hybrid DFT (HSE06) predicts that the neutral point defect V_Al (site 2 of 2) in Hf4Ti2Al3C3 in C2/c, monoclinic (24-atom simulation cell, with respect to the elemental phases) (remark: doubtful: it includes the strain energy of another functional's geometry) has a defect formation enthalpy ΔH_f of 3.00 eV.
DFT-PBEsol predicts that a neutral Sn vacancy (10-fold site) in Ni2Sn3 in P63/mmc (30-atom cell, Sn-rich) has a defect formation enthalpy ΔH_f of 1.73 eV.
r2SCAN+SOC gives the neutral point defect V_As (4-fold site) in ordered SrPd2P0.5As1.5 in P-4m2, tetragonal (40-atom simulation cell, with respect to the elemental phases) (remark: doubtful: it includes the strain energy of another functional's geometry) a defect formation enthalpy ΔH_f of 0.72 eV.
r2SCAN+D4 gives the neutral point defect V_N (site 4 of 8) in ordered In0.25Ga0.375Al0.375N in Cm, monoclinic (32-atom simulation cell, with respect to the elemental phases) a defect formation enthalpy ΔH_f of 6.12 eV.
vdW-DF-cx gives a neutral Ga-on-Zn antisite in ZnGa2GeO6 in P-3m1 (40-atom cell, from the pure elements) (remark: doubtful: it includes the strain energy of another functional's geometry) a defect formation enthalpy ΔH_f of -0.90 eV.
r2SCAN+D3(BJ) gives the neutral point defect V_Al (site 1 of 2) in Ba2RuAlO6 in R-3m, rhombohedral (40-atom simulation cell, with respect to the elemental phases) (remark: not the ground state; doubtful: it includes the strain energy of another functional's geometry) a defect formation enthalpy ΔH_f of 9.12 eV.
rVV10 predicts that the neutral point defect Zr_Hf (next to 6 Se) in ordered Hf0.5Zr0.5S0.75Se1.25 in P1, triclinic (24-atom simulation cell, with respect to the elemental phases) has a defect formation enthalpy ΔH_f of -0.10 eV.
DFT-PBEsol predicts that the neutral point defect V_Ta in TaPd6Bi in P4/mmm, tetragonal (32-atom simulation cell, with respect to the elemental phases) has a defect formation enthalpy ΔH_f of 1.87 eV.
r2SCAN+SOC predicts that a neutral Ba-on-In antisite (next to 2 Ag and 3 In) in BaAgIn6 in P4/mmm (32-atom cell, from the pure elements) has a defect formation enthalpy ΔH_f of 0.84 eV.
r2SCAN+D3(BJ) predicts that a neutral Se-on-Sn antisite (next to 1 S and 5 Se) in Sn2Ge2SSe7 in Pm (24-atom cell, from the pure elements) has a defect formation enthalpy ΔH_f of 1.91 eV.
DFT-PBEsol predicts that a neutral Y vacancy in Mg3Y3CuZnAl in P-6 (27-atom cell, from the pure elements) has a defect formation enthalpy ΔH_f of 2.64 eV.
HSE06+D3(BJ) predicts that the neutral point defect V_Mg in MgSb4Te7 in P-3m1, trigonal (48-atom simulation cell, with respect to the elemental phases) (remark: doubtful: it includes the strain energy of another functional's geometry) has a defect formation enthalpy ΔH_f of 2.85 eV.
DFT (LDA) gives a neutral Ir vacancy (next to 12 Ir) in VIr7 in Fm-3m (32-atom cell, Ir-rich) (remark: doubtful: it includes the strain energy of another functional's geometry) a defect formation enthalpy ΔH_f of 3.02 eV.
mBEEF predicts that the neutral point defect V_Fe in FeGaAl in I4mm, tetragonal (27-atom simulation cell, with respect to the elemental phases) (remark: doubtful: it includes the strain energy of another functional's geometry) has a defect formation enthalpy ΔH_f of 1.65 eV.
DFT (LDA) predicts that the neutral point defect Ag_i in Ag4Cu3 in R3m, rhombohedral (28-atom supercell, Ag-rich conditions) (remark: doubtful: it includes the strain energy of another functional's geometry) has a defect formation enthalpy ΔH_f of 1.11 eV.
PET-OMat-S (machine-learned potential) predicts that the neutral point defect V_Mg (site 1 of 3) in CaMg5P4 in P-3m1, trigonal (40-atom simulation cell, with respect to the elemental phases) has a defect formation enthalpy ΔH_f of 2.82 eV.
PET-OMat-S+D3(BJ) (machine-learned potential) gives the neutral point defect P_Al (site 1 of 5) in ordered AlP0.75As0.25 in Amm2, orthorhombic (32-atom simulation cell, with respect to the elemental phases) a defect formation enthalpy ΔH_f of 2.74 eV.
hybrid DFT (HSE06) gives the neutral point defect V_Rh (site 4 of 4) in SrLa3Rh8 in R3m, rhombohedral (36-atom simulation cell, with respect to the elemental phases) (remark: doubtful: it includes the strain energy of another functional's geometry) a defect formation enthalpy ΔH_f of 2.11 eV.
DFT (r2SCAN) gives a neutral Zr vacancy (next to 3 C and 3 N) in Hf3Zr3C4N2 in P-3m1 (36-atom cell, from the pure elements) a defect formation enthalpy ΔH_f of 6.48 eV.
DFT (LDA) gives the neutral point defect V_O (4-fold site) in LiH3O2 in C2/m, monoclinic (48-atom simulation cell, with respect to the elemental phases) (remark: doubtful: it includes the strain energy of another functional's geometry) a defect formation enthalpy ΔH_f of 4.62 eV.
AM05 predicts that the neutral point defect V_Cl in ilmenite-type sodium manganese trichloride (30-atom simulation cell, with respect to the elemental phases) (remark: doubtful: it includes the strain energy of another functional's geometry) has a defect formation enthalpy ΔH_f of 3.98 eV.
DFT-PBEsol predicts that the neutral point defect V_Ba (site 2 of 2) in Ba3ZrRu2O9 in P6_3/mmc, hexagonal (30-atom simulation cell, with respect to the elemental phases) has a defect formation enthalpy ΔH_f of 6.40 eV.
DFT (r2SCAN) gives a neutral Co vacancy (next to 2 Co and 10 Pt) in Co3Pt5 in Cmmm (32-atom cell, Co-rich) (remark: doubtful) a defect formation enthalpy ΔH_f of 1.32 eV.
hybrid DFT (HSE06) predicts that a neutral Pd-on-Sc antisite in MgScPdNi in F-43m (32-atom cell, from the pure elements) (remark: doubtful: it includes the strain energy of another functional's geometry) has a defect formation enthalpy ΔH_f of 0.72 eV.